Compound & System & Theory & Remark & Ti 2p binding energy shift with respect to the same atom without the defect [eV] \\
\hline
(010)-oriented monoclinic ZrO2 between two (001)-oriented TiN electrodes with O added at an areal density of 5.5 nm⁻² & Ti atom (bonded to 5 N at 1.96 to 2.16 Å and 1 O at 2.16 Å; bonded to the added O; 2.2 Å into the electrode from the electrode's other outer plane) at O on N's site (4.3 Å into the electrode from the electrode's outer plane) in a stack & LAK ΔSCF on r2SCAN geometries & atoms' shifts narrowly missed their lab check; one small model of the interface & 0.11 \\